{"formula": "bare Si(100), with buckled dimers (p(2×2))", "case": "surface Si atom (bonded to 3 Si, and to O of the adsorbate; 0.3 Å below the adsorbate-free surface's top heavy atom; one of 2 alike) beside reacted MoO2Cl2 (split into ClMoO2 (on Si) and Cl (on Si)), coverage 0.85 per nm²", "xc": "r²SCAN on r²SCAN+rVV10 geometries", "remark": "other products may be lower", "Bader atomic charge q(Si) in the electronic ground state [e]": 0.75, "final-state Bader charge of Si, including the core-hole charge [e]": -0.24, "range (max − min) of Si 2p3/2 shifts over like atoms in the initial-state approximation [eV]": 0.06}
{"formula": "bare Ir(111)", "case": "Si atom (in SiH; bonded to H, and to 3 Ir of the surface) of the adsorbed product of the step SiH3* → SiH2* + H* (earlier: SiH4 dissociates at its bond to H), coverage 0.98 per nm²", "xc": "r²SCAN on r²SCAN+rVV10 geometries", "remark": "one H had left the Si atom beforehand, which the equation doesn't show; the product may have lower forms", "Bader atomic charge q(Si) in the electronic ground state [e]": 1.96, "final-state Bader charge of Si, including the core-hole charge [e]": 0.59, "ΔN_Bader of the adsorbate (core-hole state minus ground state, overestimates charge transfer)": 2.03}
{"formula": "clean (0001) surface of β-Si₃N₄", "case": "surface Si atom (bonded to 3 N, and to F of the adsorbate; 0.2 Å below the adsorbate-free surface's top heavy atom; Si-N 1.68 to 1.77 Å, Si-adsorbate F 1.57 Å; one of 3 alike) beside reacted octafluorocyclobutane (split into C4F5 (on N and Si) and 3 × F (on Si)), areal coverage of 0.67 per square nanometer", "xc": "r²SCAN on r²SCAN+rVV10 geometries", "remark": "the surface is metastable, as it has a lower form; other products may be lower", "Bader atomic charge q(Si) in the electronic ground state [e]": 3.13, "final-state Bader charge of Si, including the core-hole charge [e]": 3.15, "range (max − min) of Si 2p3/2 shifts over like atoms in the initial-state approximation [eV]": 0.18}
{"formula": "TiN(111) with a complete O monolayer at the would-be N positions and 1/3 ML of H bound to O", "case": "Si atom (in SiH3; bonded to 3 H, and to O of the surface) of the adsorbed product of the step O-H* + SiH3(NiPr2) → O-SiH3* + HNiPr2, areal coverage of 1.08 per square nanometer", "xc": "r²SCAN on r²SCAN+rVV10 geometries", "remark": "an idealized termination; the product may have lower forms", "Bader atomic charge q(Si) in the electronic ground state [e]": 2.76, "final-state Bader charge of Si, including the core-hole charge [e]": 2.03, "ΔN_Bader of the adsorbate (core-hole state minus ground state, overestimates charge transfer)": 0.57}
{"formula": "hydroxylated α-Al₂O₃(0001) (15.3 bridging OH/nm²)", "case": "Si atom (in a molecule with no bond to the surface; bonded to 4 O) of intact adsorbed Si(OEt)4, areal coverage of 0.73 per square nanometer", "xc": "r²SCAN on r²SCAN+rVV10 geometries", "Bader atomic charge q(Si) in the electronic ground state [e]": 3.20, "final-state Bader charge of Si, including the core-hole charge [e]": 3.41, "ΔN_Bader of the adsorbate (core-hole state minus ground state, overestimates charge transfer)": 0.06}
{"formula": "4H-silicon carbide", "case": "Al at the Si position adjacent to a C self-interstitial (Al(Si)–Cᵢ), 4H polytype, charge -1, on the Si site with 4 C at 1.88 to 1.89 Å and the C site with 4 Si at 1.88 to 1.90 Å, atom: Si with 5 C at 1.85 to 1.93 Å, 1.9 Å from the defect", "xc": "r2SCAN", "ground-state q_Bader(Si) [e]": 2.79, "Si Bader charge variation ΔQ with respect to the perfect lattice [e]": 0.06}
{"formula": "molybdenum phosphide", "sg": "No. 187", "case": "Si diffusion by exchange with a vacancy, substitutional on the Mo site, paired with V_Mo", "xc": "r2SCAN", "remark": "a structure wasn't relaxed in its final electronic state", "Bader charge of Si in the lowest-energy configuration [e]": 1.43, "magnetic moment of Si in the lowest-energy state [Bohr magnetons]": 0, "ground-state relaxation volume [Å³]": 2.8, "shortest Si–P interatomic distance in the most stable configuration [Å]": 2.18, "shortest Si–Mo interatomic distance in the most stable configuration [Å]": 2.37}
{"formula": "dehydrated amorphous SiO₂ with strained, exposed Si sites and 1.4 free OH/nm²", "case": "Si atom (bonded to 4 O) of intact adsorbed Si(OEt)4, areal coverage of 0.69 per square nanometer", "xc": "r²SCAN on r²SCAN+rVV10 geometries", "remark": "one small patch, and a learned potential made the glass; the surface is metastable, as it has a lower form; at best metastable, as a reacted form is lower", "Bader atomic charge q(Si) in the electronic ground state [e]": 3.19, "final-state Bader charge of Si, including the core-hole charge [e]": 3.40, "ΔN_Bader of the adsorbate (core-hole state minus ground state, overestimates charge transfer)": 0.09}